Simulation summary

Formula  Space group  Theory  300 K lattice-scattering resistivity in the basal plane [μΩ-cm]  Phonon-limited electrical resistivity ρ_c at room temperature [μΩ-cm]  Electron-phonon coupling parameter  Electron mean free path λ (300 K) [nm]
TiNbV2N4  P3m1  DFT (r2SCAN)  86.69  20.31  0.742  3.244
YPd5Si  P4/mmm  DFT (r2SCAN)  5.681  7.418  0.080  46.69
beta-strontium disilicide  -  DFT (PBEsol)  24.49  46.50  0.361  8.724
BaRu2BP  I4mm  DFT (r2SCAN)  17.25  39.16  0.153  17.18
Ti4AuZnC2  P-6m2  DFT (r2SCAN)  40.80  142.5  0.928  3.446
BaZn2Al3  P6/mmm  DFT (r2SCAN)  14.76  13.14  0.475  9.820
BaSrAuGe  R3m  DFT (r2SCAN)  59.72  379.4  0.380  4.451
SrCu2Ga3  P6/mmm  DFT (r2SCAN)  13.05  9.943  0.378  11.67